Computed values

Formula  Space group  Case  Method  Remark  Result
vanadium nitride  P-6m2, No. 187  tin diffusion by exchange with a vacancy, occupying the V lattice site, associated with a missing V atom  r2SCAN meta-GGA  a structure wasn't relaxed in its final electronic state  Bader charge of Sn in the lowest-energy configuration 1.76 e; local magnetic moment on Sn in the most stable configuration 0 μB; ground-state relaxation volume 6.2 Å3; shortest Sn-N distance in the lowest-energy state 2.10 Å
bare GaN(10-10) surface  -  ordered monolayer of the sulfonic acid C4H10O3S (R-SO3H → RSO3* + H*, R = butyl, H* on a surface anion)  BEEF-vdW on rev-vdW-DF2 geometries  not checked against measurements; a small difference, which magnifies errors  energy change per molecule added on taking the packing density from 2.43 to 3.04 per nm² (negative if energy is released) -4.1 eV; energy change per molecule added on taking the packing density from 3.04 to 4.06 per nm² (negative if energy is released) -2.5 eV
amorphous In-Zn oxide (In:Zn = 5:1)  -  O atom (bonded to 1 In and 3 Zn; 3.18 Å from the defect) at an O vacancy holding one H (charge +1; as H on metal; the missing O was bonded to 2 In and 1 Zn; nearest metals Zn at 1.9 Å, In at 2.2 Å, In at 2.6 Å, Zn at 2.7 Å and In at 3.3 Å)  LAK on r²SCAN geometries  such values missed their lab check; a learned potential made the glass; includes a lasting rearrangement of the glass  ¹⁷O quadrupolar coupling constant C_Q 0.43 MHz
silicon carbide  F-43m, No. 216  N_C at the Si core of the 30° Shockley partial dislocation, Burgers vector 1/6⟨112⟩, line along ⟨110⟩, glide plane (111), core structure: glide set, with its core atoms paired along the line, one defect per 12.3 Å of line  r2SCAN meta-GGA  this method missed its lab check in Si  E<sub>b</sub> to the dislocation (q = +1, E<sub>b</sub> > 0 attractive) 0.28 eV
Ru(0001), with a quarter layer of O in hcp hollows (2×2)  -  band of the C-H stretch of CH3 bonded to N (mixed with the antisymmetric C-H stretch of CH3 bonded to N; the 2nd highest in wavenumber of 4 such; 2 modes per cell) at the reacting site after the step Hf(NMe2)4 → Hf(NMe2)3* + NMe2*, supercell cross-section 1.0 nm²  rev-vdW-DF2  the product may have lower forms  average length of the bonds undergoing the stretching vibration 1.110 Å
vacancy-compensated Ho-doped ZrO<sub>2</sub> (monoclinic, P21/c) with 12.5% Ho on cation sites and 3.12% vacancies on O sites  -  zero pressure, one Zr<sub>28</sub>Ho<sub>4</sub>O<sub>62</sub> SQS  r2SCAN meta-GGA  not checked against measurements; a more distorted form of the stress-free polar phase is lower  total energy relative to the ferroelectric orthorhombic phase (Pca21) -42.3 meV per formula unit
Sn on Ni's site in amorphous Ni55W45  -  mean over sites  RPBE on r²SCAN geometries  the same calculation in r2SCAN missed its lab check; a learned potential made the glass; some hops end in hardly any well; only 1 site gave a value; sites were chosen for an easy hop of the host's atom  activation energy of the vacancy hop relative to that of Ni itself (difference in barriers minus vacancy binding) -0.17 eV
α-quartz germanium dioxide  P3<sub>1</sub>21, No. 152  fluorine dopant on an oxygen site neighboring a hydrogen interstitial, charge +1, spin 1/2, about C1 symmetry, nucleus: O with 1 H at 0.99 Å and 2 Ge at 1.83 to 1.94 Å, 1.94 Å from the atom with the most spin  HSE06 hybrid DFT  this charge is never the stable one  p contribution to the site's PAW-sphere spin magnetisation 0.058 electrons
Os<sub>2</sub>Al<sub>3</sub>  I4/mmm, No. 139  unsupported (110) film with a thickness of 0.88 nm, made, 4-layer slab  PBEsol on rescaled r²SCAN geometries  not checked against measurements  formation energy per atom relative to the parent bulk crystal at 0 K 0.457 eV/atom; (E − E<sub>bulk</sub>)/A at 0 K (A the nominal surface area) 2.36 J/m²
SiF<sub>4</sub> on the clean bixbyite Y<sub>2</sub>O<sub>3</sub>(111) surface  -  coverage 0.52 per nm², reacted: split into SiF3 (on O and Y) and F (on Y), 1 Si-F bond opened  ωB97M-V//r²SCAN+rVV10  not checked against measurements; other products may be lower  reactive adsorption energy relative to the gas-phase molecule (negative = exothermic) -3.18 eV
monoclinic hafnium oxide  P2<sub>1</sub>/c, No. 14  tantalum dopant on a hafnium site neighboring a zirconium dopant on a hafnium site, charge 0, spin 1/2, about C1 symmetry, nucleus: Zr with 7 O at 2.04 to 2.28 Å, part of the defect, 3.4 Å from the atom with the most spin  r²SCAN on HSE06 geometries  not checked against measurements  quadrupole interaction constant eQV_zz/h for zirconium-91 -20.0 MHz
interstitial O atom in the vicinity of the a-HfO<sub>2</sub>/a-InGa<sub>3</sub>Zn<sub>2</sub>O<sub>8</sub> interface  -  on the a-HfO<sub>2</sub> side, 0.7 Å from interface 1, bonds: 1 O at charge +2, 2 Hf and 2 Zn at charge -2  TASK  one site in one model; shallow levels aren't counted; includes a wider rearrangement of the stack; its depth differs with its charge  lowest-formation-energy charge state with the Fermi level at the valence band edge of amorphous InGa<sub>3</sub>Zn<sub>2</sub>O<sub>8</sub> 2 e; stable charge state at the CBM of amorphous InGa<sub>3</sub>Zn<sub>2</sub>O<sub>8</sub> -2 e
ferroelectric lithium niobate  -  tantalum interstitial  HSE06 hybrid DFT  a lower state may be missing; spin-orbit coupling matters here, and is left out; less sure for a partly filled d or f shell; an unsure finite-size correction; a charge may not be stable; the host's gap is unsure; the guest may have taken a host atom's site; this method missed its lab check  transition level (4+/5+) below E<sub>c</sub> 0.94 eV
HZO  Pc, No. 7  strontium dopant on a hafnium site, polar orthorhombic phase, Hf and Zr in alternate (001) planes, charge 0, atom: Sr with 8 O at 2.34 to 2.88 Å, part of the defect  r²SCAN ΔSCF  such values missed their lab check, which had only other elements  Sr 3d core-level binding energy shift relative to substitutional Sr on the Hf site in charge state -2 1.26 eV; initial-state term of ΔE<sub>B</sub>(Sr 3d) (reference: Sr on the Hf site, defect charge -2) 1.24 eV; Sr 3d XPS shift due to final-state effects (referenced to strontium substituting for hafnium in the -2 charge state) 0.02 eV
bimolecular gas-phase exchange TiI4 + Ga(CH3)3 → Ti(CH3)I3 + Ga(CH3)2I  -  -  transition-state theory with Eckart tunneling on ωB97M-V//ωB97X-D3(BJ)  not checked against measurements  high-pressure-limit log₁₀(reaction efficiency per collision) at 100 °C -7.7; high-pressure-limit log₁₀(reaction efficiency per collision) at 200 °C -7.2; high-pressure-limit log₁₀(reaction efficiency per collision) at 300 °C -6.8; high-pressure-limit log₁₀(reaction efficiency per collision) at 400 °C -6.6
gaseous Ir(EtCp)(C2H4)2  -  name: (ethylcyclopentadienyl)bis(ethylene)iridium  G0W0@ωB97X-D3(BJ)//ωB97X-D3(BJ)  not checked against measurements  binding energy of occupied level 13, counted from the highest, with levels of like energy grouped 13.7 eV; binding energy of occupied level 14, counted from the highest, with levels of like energy grouped 14.1 eV; binding energy of occupied level 15, counted from the highest, with levels of like energy grouped 14.5 eV; binding energy of occupied level 16, counted from the highest, with levels of like energy grouped 15.6 eV; binding energy of occupied level 17, counted from the highest, with levels of like energy grouped 17.0 eV; binding energy of occupied level 18, counted from the highest, with levels of like energy grouped 17.9 eV